- Hf3GaC (Cmcm), interstitial P: r2SCAN meta-GGA (remark: with one C atom pushed out of its site, with the framework broken) binding energy of one added P atom -1.05 eV
- Sb5Sc6Te (C2/m), P interstitial: r2SCAN+rVV10 (remark: with the framework broken) binding energy of one added P atom -1.98 eV
- N5Zr6 (C2/m), P interstitial: r2SCAN meta-GGA binding energy of one added P atom 0.36 eV, volume that one added P atom takes up 12.9 Å³, change of the cell's net moment with one P atom added 0.00 μB
- In2O9Sc4 (P-3c1), P interstitial: r2SCAN meta-GGA binding energy of one added P atom -5.45 eV, volume that one added P atom takes up 24.5 Å³, change of the cell's net moment with one P atom added 1 μB
- Pd15InBi4 (P4/mmm), interstitial P: r2SCAN meta-GGA binding energy of one added P atom 0.69 eV, volume that one added P atom takes up 23.2 Å³, change of the cell's net moment with one P atom added 0.00 μB
- Al4C5Ta2 (R-3m), P interstitial: r2SCAN meta-GGA binding energy of one added P atom -2.68 eV, volume that one added P atom takes up 10.1 Å³, change of the cell's net moment with one P atom added 0.00 μB
- CGaHf2 (P6_3/mmc), P interstitial: r2SCAN meta-GGA (remark: with one Ga atom pushed out of its site, with the framework broken) binding energy of one added P atom 1.17 eV
- La3PbSn6 (Cmmm), P interstitial: r2SCAN meta-GGA (remark: with the framework broken) binding energy of one added P atom -0.14 eV
- Co13Ir2 (P-1), interstitial P: r2SCAN meta-GGA binding energy of one added P atom -1.30 eV, volume that one added P atom takes up 11.2 Å³, change of the cell's net moment with one P atom added -2.17 μB
- Pt8Re2Rh (C2/m), P interstitial: r2SCAN meta-GGA binding energy of one added P atom -0.67 eV, volume that one added P atom takes up 19.1 Å³, change of the cell's net moment with one P atom added 0.00 μB
- N4TaY3 (Cmmm), P interstitial: r2SCAN meta-GGA (remark: with the framework broken) binding energy of one added P atom -3.85 eV
- Al3C5Zr3 (P6_3/mmc), P interstitial: r2SCAN meta-GGA (remark: with one C atom pushed out of its site) binding energy of one added P atom -4.02 eV, volume that one added P atom takes up 17.8 Å³